Compound & Space group & Theory & Remark & E_form [eV per atom] & expt. \\
\hline
ZrSeTe & P-6m2 & r2SCAN+rVV10 & doubtful: it includes the strain energy of another functional's geometry & -1.15 & - \\
monoclinic TaMnF7 & P21/m & PBE+U & - & -3.38 & - \\
orthorhombic AlB5P6 & Amm2 & PBE+D3(BJ) & - & 0.15 & - \\
orthorhombic Sn2NiCu2Ag3 & Pmm2 & PET-OMat-S (machine-learned potential) & - & 0.04 & - \\
Heusler MnRh2Ge & Fm-3m & AM05 & doubtful: it includes the strain energy of another functional's geometry & -0.38 & - \\
orthorhombic Cu3Co & Cmme & vdW-DF & - & 0.06 & - \\
rhombohedral IrLaSr2O6 & R-3 & GGA-PBE & - & -2.30 & - \\
monoclinic TiSiO4 & C2 & RPBE & doubtful: it includes the strain energy of another functional's geometry & -2.71 & - \\
tetragonal PtK2Cl4 & P4/mmm & GGA-PBE & - & -1.41 & formation enthalpy -1064 kJ/mol \\
orthorhombic Zr2LuLaO7 & Imma & r²SCAN & - & -3.75 & - \\
Sn2Pd3Ge & R-3m & GGA-PBEsol & doubtful: it includes the strain energy of another functional's geometry & -0.34 & - \\
Cd2SeTe & P-4m2 & PET-MAD-S 1.6+D3(BJ) (machine-learned potential) & - & -0.63 & - \\